| crystal | space group | case | method | remark | result |
|---|---|---|---|---|---|
| K$_2$BaMnV$_2$O$_8$ | P$\bar{3}$m1 | neutral vacancy on the vanadium sublattice, pure-element reservoirs, 28-atom supercell | mBEEF | doubtful: it includes the strain energy of another functional's geometry | formation energy 9.54 eV |
| LaSc$_5$Zn$_4$ | P4/mmm | (101) slab, thickness t = 9.8 Å | r2SCAN+SOC | doubtful: it includes the strain energy of another functional's geometry | surface energy 1.43 J/m2 |